DFT results

Within optB88-vdW//rev-vdW-DF2, the Rh(CH2CHCH2)(CO)* fragmentation step giving Rh(CO)* + CH2CHCH2* on an Rh(111) slab (remark: this method puts whole depositions too far uphill) is found to have a reaction energy E_rxn, non-interacting separate adsorbates of 0.12 eV. the reaction CH3CH* → CH3C* + H* on Si-terminated TaSi2(10-12) was studied in r2SCAN+rVV10//rev-vdW-DF2 (remark: not checked against measurements), where its reaction energy E_rxn, non-interacting separate adsorbates equals -0.30 eV. Within r2SCAN+rVV10//rev-vdW-DF2, the reaction Ru(C2H5)Cp(CO)2* → Ru(CH3CH)Cp(CO)2* + H* on Ru(10-11) (remark: this method puts whole depositions too far uphill) is found to have a reaction energy E_rxn, non-interacting separate adsorbates of -1.43 eV. Within r2SCAN+rVV10//rev-vdW-DF2, HCOOH* → COOH* + H* on Cp-precovered Mo(110) (2.3 Cp/nm²) (periodic surface cell of 1.75 square nanometres) (remark: not checked against measurements) is found to have a reaction energy E_rxn, non-interacting separate adsorbates of -0.64 eV. Within optB88-vdW//rev-vdW-DF2, Al–N(CH3)2 bond cleavage, Al(N(CH3)2)* → Al* + N(CH3)2*, on Al/Co-terminated CoAl (110) (remark: this method puts whole depositions too far uphill) is found to have a reaction energy E_rxn, non-interacting separate adsorbates of 0.70 eV. The reaction Si-H* + BCl3 → Si-BCl2* + HCl on H-passivated Si(110) with a single H bonded to every outermost Si atom (1.25 nm² periodic slab model) was studied in rev-vdW-DF2//r2SCAN+rVV10 (remark: not checked against measurements), where its ΔE, separated reactants → adsorbed products equals 0.63 eV, its ΔE_rxn (separated reactants → separated products) equals 0.79 eV and its reaction energy for desorption of the gaseous product equals 0.15 eV. Within rev-vdW-DF2, *CHCC → *CCC + *H on the Ni/Si-terminated NiSi(111) facet (remark: not checked against measurements) is found to have a reaction energy E_rxn, non-interacting separate adsorbates of 0.65 eV. Within rev-vdW-DF2, the surface reaction CH2OH* → CHOH* + H* on the Si-terminated IrSi(011) surface (axes b < a < c) (remark: not checked against measurements) is found to have a reaction energy E_rxn, non-interacting separate adsorbates of 0.16 eV.